Formula & Space group & System & Method & Remark & Surface energy [J/m²] \\
\hline
(010) TiNbAl4 surface & Amm2 & d_slab = 3.9 Å & revPBE & doubtful: it includes the strain energy of another functional's geometry & 1.94 \\